Computed values

crystal & symmetry & method & result & measured \\
\hline
ScO2 & C2/m & r2SCAN shifted to the HSE06 gap & refractive index n (λ → ∞) 2.01; high-frequency relative permittivity 4.06; index of refraction at 589 nm 2.05; optical birefringence (λ → ∞) 0.172; birefringence at 589 nm 0.183; V-number 41 & - \\
Li$_{2}$VBr$_{2}$Cl$_{2}$ & Cmmm & r2SCAN+U shifted to the HSE06 gap & refractive index n (λ → ∞) 1.81; high-frequency relative permittivity 3.27; index of refraction at 589 nm 1.84; optical birefringence (λ → ∞) 0.034; birefringence at 589 nm 0.040; V-number 40 & - \\
barium scandium uranium oxide Ba$_{3}$Sc$_{2}$UO$_{9}$ & P$\bar{3}$m1 & r2SCAN shifted to the HSE06 gap & refractive index n (λ → ∞) 2.02; high-frequency relative permittivity 4.10; index of refraction at 589 nm 2.07; optical birefringence (λ → ∞) 0.003; birefringence at 589 nm 0.004; V-number 32 & - \\
CaMgBiI & R-3m & r2SCAN shifted to the HSE06 gap + SOC & refractive index n (λ → ∞) 2.69; high-frequency relative permittivity 7.25; index of refraction at 589 nm 3.25; optical birefringence (λ → ∞) 0.069; birefringence at 589 nm 0.219; E$_{onset}$ (direct absorption, α = 1/μm) 1.81 eV & - \\
LiBi3O4I2 & Amm2 & r2SCAN shifted to the HSE06 gap & refractive index n (λ → ∞) 2.42; high-frequency relative permittivity 5.88; index of refraction at 589 nm 2.57; optical birefringence (λ → ∞) 0.125; birefringence at 589 nm 0.159; V-number 12 & - \\
Ba3ZnB5O10(PO4) & Pmn21 & r2SCAN shifted to the HSE06 gap & refractive index n (λ → ∞) 1.67; high-frequency relative permittivity 2.80; index of refraction at 589 nm 1.69; optical birefringence (λ → ∞) 0.023; birefringence at 589 nm 0.024; V-number 72 & size of the birefringence = 0.033 (single crystal, at 1064 nm, minimum deviation) \\
Mg$_{2}$Ni(SeO$_{3}$)$_{2}$Cl$_{2}$ & C2/m & r2SCAN+U shifted to the HSE06 gap & refractive index n (λ → ∞) 1.82; high-frequency relative permittivity 3.33; index of refraction at 589 nm 1.86; optical birefringence (λ → ∞) 0.091; birefringence at 589 nm 0.098; V-number 37 & - \\
barium zirconium selenide Ba$_{2}$ZrSe$_{4}$ & I4/mmm & r2SCAN+rVV10 shifted to the HSE06 gap & refractive index n (λ → ∞) 2.75; high-frequency relative permittivity 7.54; index of refraction at 589 nm 3.36; optical birefringence (λ → ∞) 0.088; birefringence at 589 nm 0.077; E$_{onset}$ (direct absorption, α = 1/μm) 1.22 eV & - \\